DFT results

Within r²SCAN, Al2InSb3 in Imm2 (+0.75% shear strain between [010] and [100]) (remark: without LO-TO splitting) is found to have a highest zone-center phonon of 311 cm-1. CoFe7 in I4/mmm was studied in EAM (force field) (remark: without LO-TO splitting), where its highest zone-center phonon equals 301 cm-1. HgMgSeTe in R3m was studied in PBEsol (remark: without LO-TO splitting), where its highest zone-center phonon equals 283 cm-1. Within PET-MAD-S 1.6 (machine-learned potential), MgBeCd2Te4 in P3m1 (remark: without LO-TO splitting) is found to have a highest zone-center phonon of 462 cm-1. Within PBEsol, Cd4S2SeTe in P3m1 (-1% uniaxial strain along [0001]) (remark: without LO-TO splitting) is found to have a highest zone-center phonon of 286 cm-1. Within GFN1-xTB (tight binding), Co3MoSi4 in R3 (remark: without LO-TO splitting) is found to have a highest zone-center phonon of 397 cm-1. Within PBEsol, CoNi5Pt4 in P4/mmm (remark: without LO-TO splitting) is found to have a highest zone-center phonon of 254 cm-1. InMn2Pd in F-43m was studied in SevenNet-l3i5 (machine-learned potential) (remark: without LO-TO splitting), where its highest zone-center phonon equals 203 cm-1. Within r²SCAN, AlNi2V in P4/mmm (-2% biaxial strain in the (001) plane) (remark: without LO-TO splitting) is found to have a highest zone-center phonon of 344 cm-1. Co2AuSn in P4/mmm (+2% biaxial strain in the (100) plane) was studied in PET-OMat-S (machine-learned potential) (remark: without LO-TO splitting), where its highest zone-center phonon equals 212 cm-1. O2SnZn in Pmmn was studied in PBEsol (remark: without LO-TO splitting), where its highest zone-center phonon equals 500 cm-1. Within HSE06, AlN4RuTi2 in P-6m2 (remark: without LO-TO splitting) is found to have a highest zone-center phonon of 765 cm-1. C10H8 in P21/c (at 1 GPa) was studied in r²SCAN+D3(BJ) (remark: without LO-TO splitting), where its highest zone-center phonon equals 3205 cm-1. Within MACE-MPA-0 (machine-learned potential), NiPtW6 in P4/mmm (remark: without LO-TO splitting) is found to have a highest zone-center phonon of 139 cm-1. HgIn2S4 in I-4 was studied in SevenNet-0+D3(BJ) (machine-learned potential) (remark: without LO-TO splitting), where its highest zone-center phonon equals 306 cm-1. Within BEEF-vdW, Ga2WZn in I-4m2 (remark: without LO-TO splitting) is found to have a highest zone-center phonon of 226 cm-1. Within PBEsol, AsGa3PSb in P3m1 (remark: without LO-TO splitting) is found to have a highest zone-center phonon of 348 cm-1. Within PET-OMat-S (machine-learned potential), Be2CsI5 in C2 (remark: without LO-TO splitting) is found to have a highest zone-center phonon of 482 cm-1. CoIr2Si4 in C2/m was studied in SevenNet-l3i5 (machine-learned potential) (remark: without LO-TO splitting), where its highest zone-center phonon equals 415 cm-1. Within SevenNet-0 (machine-learned potential), Co2FeMnPt4 in Pmm2 (remark: without LO-TO splitting) is found to have a highest zone-center phonon of 194 cm-1. Within SevenNet-0 (machine-learned potential), LaO6Sn2Ta in Fm-3m (remark: without LO-TO splitting) is found to have a highest zone-center phonon of 801 cm-1. Within PBEsol, BaLa2O6Sn in R-3 (remark: without LO-TO splitting) is found to have a highest zone-center phonon of 590 cm-1. Within SevenNet-l3i5 (machine-learned potential), Mg2O8P2Sr in R3m (remark: without LO-TO splitting) is found to have a highest zone-center phonon of 1154 cm-1. Within MACE-MPA-0 (machine-learned potential), Hg2Te3Zn in I4/mmm (remark: without LO-TO splitting) is found to have a highest zone-center phonon of 100 cm-1.